[r²SCAN] GaBiAg₂S₄ (I-4, no. 82): calculated density = 5.225 g/cm3, ⟨dNN⟩ = 2.411 Å, unit-cell edge length a = 5.851 Å, c-axis lattice parameter = 11.56 Å, ⟨d⟩ from the S site to its 4 NNs = 2.532 Å